Calculated properties

According to DFT (r2SCAN), Rb2AgSbO4 (P4/mmm, #123) has a V/N of 17 Å³/atom.
At the r2SCAN+U level, RbFeAs2O7 (P21/c, #14) shows a V/N of 15 Å³/atom.
At the DFT (r2SCAN) level, LuMg2 (Fd-3m) shows a V/N of 25 Å³/atom.
According to r2SCANh, Li9In2N5 (P-1, #2) has a V/N of 10 Å³/atom.
According to r2SCAN+rVV10, Ag4SbTe (R3m, #160) has a V/N of 23 Å³/atom.
According to DFT (r2SCAN), FePd3 (I4/mmm, #139) has a V/N of 14 Å³/atom.
At the DFT (r2SCAN) level, Mn2Ti3SnO12 (P-421m, #113) shows a V/N of 10 Å³/atom.
At the r2SCAN+rVV10 level, KNaGa2Ti4O12 (P21/m, #11) shows a V/N of 12 Å³/atom.
According to hybrid DFT (HSE06), KMgAl3N4 (P-1) has a V/N of 12 Å³/atom.
According to DFT (r2SCAN), Mg2HgAl2Se6 (C2, #5) has a V/N of 26 Å³/atom.
At the r2SCAN+rVV10 level, ZrTi3N4 (Pm-3m, #221) shows a V/N of 10 Å³/atom.
According to r2SCAN+rVV10, BaCaYCuTeSe3 (Cmc21) has a V/N of 27 Å³/atom.
According to r2SCAN+rVV10, Ge2SiSe4Br4 (P2221, #17) has a V/N of 32 Å³/atom.
At the DFT (r2SCAN) level, B5C2N5 (Pmma, #51) shows a V/N of 9 Å³/atom.
According to DFT (r2SCAN), ZnBeS2 (Pmc21) has a V/N of 17 Å³/atom.
According to DFT (r2SCAN), SrAg2O4 (P42/mmc, #131) has a V/N of 16 Å³/atom.